DFT results

Li₆NH₃ [Pm3̄n] | DFT-PBE | magnetization M 0.0 μB per atom
CaAl2P2 [R-3m] | DFT-HSE06 | V/N 21 Å3/atom
lead lanthanum iodide PbLa₄I₅ [C2/m] | DFT-PBE | ΔHf -1.2 eV atom⁻¹
AuCOCl [Cmcm] | DFT-HSE06 | calculated band gap Eg 3.2 eV
magnesium iron chromium oxide MgFe₂CrO₆ [Ima2] | DFT-r2SCAN | V/N 11 Å3/atom
nickel palladium chloride Ni₂PdCl₆ [P2/c] | DFT-PBE | magnetization M 0.0 μB per atom
anti-K2NiF4-type Ca₄Bi₂O | DFT-HSE06 | calculated minimum vertical gap between the valence and conduction bands 1.74 eV
LuNi2Bi [F-43m] | DFT-r2SCAN | crystallographic density Dx 11.72 g cm⁻³ | signed distance to the hull of all other phases (positive above) 603 meV per atom | cohesive energy (E_coh) 3.90 eV atom⁻¹ | electronic density of states at the Fermi level N(EF) 0.60 per eV per atom
lithium nickel manganese oxide Li₂NiMnO₄ [P2] | r2SCAN+U | crystallographic density Dx 4.71 g cm⁻³ | signed distance to the hull of all other phases (positive above) 34 meV per atom
LaCo2Ge2 [I4/mmm] | DFT-r2SCAN | crystallographic density Dx 7.70 g cm⁻³ | signed distance to the hull of all other phases (positive above) -12 meV per atom | cohesive energy (E_coh) 4.77 eV atom⁻¹ | electronic density of states at the Fermi level N(EF) 0.64 per eV per atom
sodium palladium hydride NaPdH₃ [Pm3̄m] | DFT-r2SCAN | calculated band gap Eg 0.0 eV
CaPb(CO3)2 [R-3] | r2SCAN+rVV10 | modulus of rigidity (G) 26 GPa | elastic modulus 70 GPa